First-principles data

crystal & symmetry & theory & result \\
\hline
LaPd2ZnAl & I-4m2, no. 119 & r2SCAN & average QTAIM atomic volume of La 22.1 Å^3; average QTAIM atomic volume of Pd 25.5 Å^3; average QTAIM atomic volume of Zn 15.1 Å^3; average QTAIM atomic volume of Al 10.0 Å^3 \\
Ni4In3Ga2 & C2/m, no. 12 & r2SCAN & average QTAIM atomic volume of Ni 14.1 Å^3; average QTAIM atomic volume of In 18.9 Å^3; average QTAIM atomic volume of Ga 14.4 Å^3 \\
Zr6TaZn5 & Immm & r2SCAN & average QTAIM atomic volume of Zr 16.8 Å^3; average QTAIM atomic volume of Ta 24.5 Å^3; average QTAIM atomic volume of Zn 20.0 Å^3 \\
LuCu3S3 & R-3, no. 148 & r2SCAN & average QTAIM atomic volume of Lu 13.3 Å^3; average QTAIM atomic volume of Cu 12.6 Å^3; average QTAIM atomic volume of S 22.6 Å^3 \\
Ti4SiB & P4/mcc, no. 124 & r2SCAN & average QTAIM atomic volume of Ti 12.6 Å^3; average QTAIM atomic volume of Si 19.4 Å^3; average QTAIM atomic volume of B 14.7 Å^3 \\
Cs6RaI8 & R-3, no. 148 & r²SCAN+rVV10 & average QTAIM atomic volume of Cs 40.5 Å^3; average QTAIM atomic volume of Ra 33.5 Å^3; average QTAIM atomic volume of I 59.1 Å^3 \\
C6H5N3O4 & P-1, no. 2 & r²SCAN+rVV10 & average QTAIM atomic volume of C 10.1 Å^3; average QTAIM atomic volume of H 4.9 Å^3; average QTAIM atomic volume of O 15.6 Å^3; average QTAIM atomic volume of N 8.3 Å^3 \\
Ti2Mo6Al & C2/m, no. 12 & r2SCAN & average QTAIM atomic volume of Ti 10.3 Å^3; average QTAIM atomic volume of Mo 18.1 Å^3; average QTAIM atomic volume of Al 11.6 Å^3 \\
TlAlSe2 & I4/mcm, no. 140 & r²SCAN+rVV10 & average QTAIM atomic volume of Tl 26.8 Å^3; average QTAIM atomic volume of Al 6.3 Å^3; average QTAIM atomic volume of Se 35.2 Å^3 \\
LaNiAl4 & Cmcm, no. 63 & r2SCAN & average QTAIM atomic volume of La 21.9 Å^3; average QTAIM atomic volume of Ni 27.2 Å^3; average QTAIM atomic volume of Al 15.2 Å^3 \\
LiAcPt2Si2 & P-3m1 & r2SCAN & average QTAIM atomic volume of Li 3.0 Å^3; average QTAIM atomic volume of Ac 25.5 Å^3; average QTAIM atomic volume of Pt 25.4 Å^3; average QTAIM atomic volume of Si 16.3 Å^3 \\
Sc6IrGa3 & P2_1/m, no. 11 & r2SCAN & average QTAIM atomic volume of Sc 12.6 Å^3; average QTAIM atomic volume of Ir 32.6 Å^3; average QTAIM atomic volume of Ga 28.1 Å^3 \\
La6MgZn5 & Immm & r2SCAN & average QTAIM atomic volume of La 26.8 Å^3; average QTAIM atomic volume of Mg 22.1 Å^3; average QTAIM atomic volume of Zn 28.5 Å^3 \\
Ra2UO4 & Pbam, no. 55 & r²SCAN+U & average QTAIM atomic volume of Ra 27.7 Å^3; average QTAIM atomic volume of U 18.2 Å^3; average QTAIM atomic volume of O 16.3 Å^3 \\
BaLaCrO4 & I4mm & r²SCAN+U & average QTAIM atomic volume of Ba 21.3 Å^3; average QTAIM atomic volume of La 18.7 Å^3; average QTAIM atomic volume of Cr 7.6 Å^3; average QTAIM atomic volume of O 12.8 Å^3 \\
Ti2RhGa & Cmmm, no. 65 & r2SCAN & average QTAIM atomic volume of Ti 10.7 Å^3; average QTAIM atomic volume of Rh 21.1 Å^3; average QTAIM atomic volume of Ga 17.9 Å^3 \\
C9H9FN2O & P-1, no. 2 & r²SCAN+rVV10 & average QTAIM atomic volume of C 9.5 Å^3; average QTAIM atomic volume of H 5.9 Å^3; average QTAIM atomic volume of O 17.3 Å^3; average QTAIM atomic volume of N 13.1 Å^3; average QTAIM atomic volume of F 14.4 Å^3 \\
Cr2V2OF6 & Fd-3m & r²SCAN+U & average QTAIM atomic volume of Cr 11.1 Å^3; average QTAIM atomic volume of V 10.3 Å^3; average QTAIM atomic volume of O 15.6 Å^3; average QTAIM atomic volume of F 12.0 Å^3 \\
BaPd4Ag8 & I4/mmm, no. 139 & r2SCAN & average QTAIM atomic volume of Ba 24.2 Å^3; average QTAIM atomic volume of Pd 18.0 Å^3; average QTAIM atomic volume of Ag 18.4 Å^3 \\
SrLa2GaN & P4/mmm, no. 123 & r²SCAN+rVV10 & average QTAIM atomic volume of Sr 19.7 Å^3; average QTAIM atomic volume of La 25.7 Å^3; average QTAIM atomic volume of Ga 44.1 Å^3; average QTAIM atomic volume of N 15.9 Å^3 \\
aluminum monosulfide (AlS) & C2/m, no. 12 & r²SCAN+rVV10 & average QTAIM atomic volume of Al 7.7 Å^3; average QTAIM atomic volume of S 33.4 Å^3 \\
AsS2 & P-1, no. 2 & r²SCAN+rVV10 & average QTAIM atomic volume of As 20.0 Å^3; average QTAIM atomic volume of S 26.0 Å^3 \\
Ta4Nb3Fe & P4/mmm & r2SCAN & average QTAIM atomic volume of Ta 17.9 Å^3; average QTAIM atomic volume of Nb 16.8 Å^3; average QTAIM atomic volume of Fe 15.2 Å^3 \\
LiAgCaI4 & Imma, no. 74 & r²SCAN+rVV10 & average QTAIM atomic volume of Li 4.3 Å^3; average QTAIM atomic volume of Ag 25.8 Å^3; average QTAIM atomic volume of Ca 14.5 Å^3; average QTAIM atomic volume of I 49.4 Å^3 \\
silicon dioxide (SiO2) & P6_322, no. 182 & r2SCAN & average QTAIM atomic volume of Si 2.7 Å^3; average QTAIM atomic volume of O 18.8 Å^3 \\
Ba3NbAs3O & Pnma & r²SCAN+rVV10 & average QTAIM atomic volume of Ba 29.4 Å^3; average QTAIM atomic volume of Nb 17.0 Å^3; average QTAIM atomic volume of As 43.7 Å^3; average QTAIM atomic volume of O 16.8 Å^3 \\
gold diantimonide (AuSb2) & Cmcm, no. 63 & r²SCAN+rVV10 & average QTAIM atomic volume of Au 23.9 Å^3; average QTAIM atomic volume of Sb 25.0 Å^3 \\
Cr4Mn5 & I4/mmm, no. 139 & r2SCAN & average QTAIM atomic volume of Cr 14.1 Å^3; average QTAIM atomic volume of Mn 14.4 Å^3 \\
BaAg5 & P6/mmm & r2SCAN & average QTAIM atomic volume of Ba 27.2 Å^3; average QTAIM atomic volume of Ag 21.8 Å^3 \\
Ca5Hg3 & I4/mcm & r2SCAN & average QTAIM atomic volume of Ca 17.9 Å^3; average QTAIM atomic volume of Hg 51.7 Å^3 \\
NdPdSb2 & P4/nmm, no. 129 & r2SCAN & average QTAIM atomic volume of Nd 20.7 Å^3; average QTAIM atomic volume of Pd 19.5 Å^3; average QTAIM atomic volume of Sb 29.7 Å^3 \\
Ti3Ni2Al & Pmc2_1, no. 26 & r2SCAN & average QTAIM atomic volume of Ti 11.1 Å^3; average QTAIM atomic volume of Ni 20.5 Å^3; average QTAIM atomic volume of Al 12.7 Å^3 \\